Simulation summary

| crystal | symmetry | functional | result | lab value |
|---|---|---|---|---|
| BeAl$_{2}$VO$_{6}$ | #19 | r2SCAN+U | ρ$_{calc}$ 4.03 g/cm³; formation energy with respect to competing phases 9 meV per atom | - |
| barium cerium fluoride Ba2CeF8 | I4/mmm | r²SCAN | ρ$_{calc}$ 4.28 g/cm³; formation energy with respect to competing phases 43 meV per atom; atomisation energy per atom 5.47 eV atom⁻¹ | - |
| LiV$_{2}$O$_{4}$ | #227 | r2SCAN+rVV10 | ρ$_{calc}$ 4.19 g/cm³; formation energy with respect to competing phases 17 meV per atom; atomisation energy per atom 5.92 eV atom⁻¹; N(E$_{F}$) 0.14 per eV per atom | - |
| Pb$_{2}$PtO$_{6}$ | #31 | r²SCAN | ρ$_{calc}$ 9.41 g/cm³; formation energy with respect to competing phases 82 meV per atom; atomisation energy per atom 3.92 eV atom⁻¹ | - |
| Li4NiWO6 | C2 | r²SCAN | ρ$_{calc}$ 5.71 g/cm³; formation energy with respect to competing phases 20 meV per atom; atomisation energy per atom 5.17 eV atom⁻¹ | - |
| Be$_{5}$O$_{2}$N$_{2}$ | #194 | PBE | ρ$_{calc}$ 2.77 g/cm³; formation energy with respect to competing phases 51 meV per atom; atomisation energy per atom 5.69 eV atom⁻¹ | - |
| Li$_{3}$Pt$_{2}$H$_{12}$ | #115 | r²SCAN | ρ$_{calc}$ 5.03 g/cm³; formation energy with respect to competing phases 141 meV per atom; atomisation energy per atom 2.79 eV atom⁻¹; N(E$_{F}$) 0.09 per eV per atom | - |
| K2Zn3SiAs4 | C222 | r2SCAN+rVV10 | ρ$_{calc}$ 4.39 g/cm³; formation energy with respect to competing phases 24 meV per atom; atomisation energy per atom 2.83 eV atom⁻¹ | - |
| EuCdSi | #189 | r²SCAN | ρ$_{calc}$ 6.93 g/cm³; atomisation energy per atom 3.11 eV atom⁻¹; N(E$_{F}$) 0.18 per eV per atom | - |
| calcite calcium carbonate | - | optB86b-vdW | ρ$_{calc}$ 2.72 g/cm³; formation energy with respect to competing phases -203 meV per atom | density = 2.7 g/cm³ (calcite) |
| NaVO(AsO$_{4}$) | #14 | r²SCAN | ρ$_{calc}$ 4.03 g/cm³; formation energy with respect to competing phases -29 meV per atom; atomisation energy per atom 4.92 eV atom⁻¹ | - |
| KNiPO4·3H2O | P3 | r2SCAN+U+rVV10 | ρ$_{calc}$ 2.98 g/cm³; formation energy with respect to competing phases 35 meV per atom | - |